Calculated properties

1. LaScRh intermetallic (P4/nmm): r²SCAN average Bader charge of La 1.01 e, average Bader charge of Sc 1.39 e, average Bader charge of Rh -2.41 e
2. ScRhPdGa intermetallic (I-4m2): r²SCAN average Bader charge of Sc 1.59 e, average Bader charge of Rh -0.97 e, average Bader charge of Pd -0.84 e, average Bader charge of Ga 0.22 e
3. SrMgIn2Ga intermetallic (I-4m2): r²SCAN average Bader charge of Sr 1.38 e, average Bader charge of Mg 1.43 e, average Bader charge of In -1.14 e, average Bader charge of Ga -0.53 e
4. strontium copper hafnium oxide SrCu3Hf4O12 (Im-3): r2SCAN+U average Bader charge of Sr 1.58 e, average Bader charge of Cu 1.20 e, average Bader charge of Hf 2.72 e, average Bader charge of O -1.34 e
5. Sc2MgPd2 intermetallic (Immm): r²SCAN average Bader charge of Sc 1.52 e, average Bader charge of Mg 1.43 e, average Bader charge of Pd -2.23 e
6. Sr3Zn8In3 (Immm): r²SCAN average Bader charge of Sr 1.34 e, average Bader charge of Zn -0.38 e, average Bader charge of In -0.32 e
7. BaMg2Ag2Sn2 intermetallic (R-3m): r²SCAN average Bader charge of Ba 1.27 e, average Bader charge of Mg 1.53 e, average Bader charge of Ag -0.88 e, average Bader charge of Sn -1.28 e
8. Hf3Mn2Ru intermetallic (Cmmm): r²SCAN average Bader charge of Hf 1.24 e, average Bader charge of Mn -1.03 e, average Bader charge of Ru -1.67 e
9. Sr3AtO7 (Cm): r²SCAN average Bader charge of Sr 1.64 e, average Bader charge of At 3.29 e, average Bader charge of O -1.17 e
10. CaCsPSe4 (P2_1/m): r2SCAN+rVV10 average Bader charge of Cs 0.81 e, average Bader charge of Ca 1.53 e, average Bader charge of P 0.54 e, average Bader charge of Se -0.72 e
11. Pd12CuIn3 intermetallic (P4/mmm): r²SCAN average Bader charge of Pd -0.24 e, average Bader charge of Cu 0.31 e, average Bader charge of In 0.85 e
12. Cu2U2As3O (P4/nmm): r²SCAN average Bader charge of U 1.89 e, average Bader charge of Cu 0.13 e, average Bader charge of As -0.91 e, average Bader charge of O -1.31 e
13. yttrium ruthenium platinum silicide Y2Ru3PtSi4 (P-4m2): r²SCAN average Bader charge of Y 1.79 e, average Bader charge of Ru -1.07 e, average Bader charge of Pt -1.65 e, average Bader charge of Si 0.32 e
14. vanadium arsenide VAs (Cmcm): r²SCAN average Bader charge of V 0.99 e, average Bader charge of As -0.99 e
15. La5Ag4Zn intermetallic (P4/mmm): r²SCAN average Bader charge of La 1.28 e, average Bader charge of Ag -1.30 e, average Bader charge of Zn -1.19 e
16. Ca2Ga intermetallic (P-62m): r²SCAN average Bader charge of Ca 1.26 e, average Bader charge of Ga -2.51 e
17. C18H26N4O12Zn (P-1): r2SCAN+rVV10 average Bader charge of N -1.24 e, average Bader charge of H 0.33 e, average Bader charge of Zn 1.38 e, average Bader charge of C 0.57 e, average Bader charge of O -1.27 e
18. Li2PbCdBr6 (R3): r2SCAN+rVV10 average Bader charge of Li 0.91 e, average Bader charge of Pb 1.21 e, average Bader charge of Cd 1.10 e, average Bader charge of Br -0.69 e
19. Sc2CuAl3 intermetallic (P6_3/mmc): r²SCAN average Bader charge of Sc 1.39 e, average Bader charge of Cu -1.80 e, average Bader charge of Al -0.32 e
20. PtZnEu2Ba2O8 (Pnma): r²SCAN average Bader charge of Ba 1.58 e, average Bader charge of Eu 2.02 e, average Bader charge of Zn 1.32 e, average Bader charge of Pt 1.50 e, average Bader charge of O -1.25 e
21. Ag3SiCl2F6 (C2/m): r²SCAN average Bader charge of Ag 0.85 e, average Bader charge of Si 3.41 e, average Bader charge of Cl -0.44 e, average Bader charge of F -0.85 e
22. barium mercury oxide BaHgO2 (P6_322): r²SCAN average Bader charge of Ba 1.58 e, average Bader charge of Hg 0.78 e, average Bader charge of O -1.18 e
23. GdIr2Si2 (P4/nmm): r²SCAN average Bader charge of Gd 1.69 e, average Bader charge of Ir -1.93 e, average Bader charge of Si 1.08 e
24. Mg5In6Bi intermetallic (Immm): r²SCAN average Bader charge of Mg 1.40 e, average Bader charge of In -1.03 e, average Bader charge of Bi -0.85 e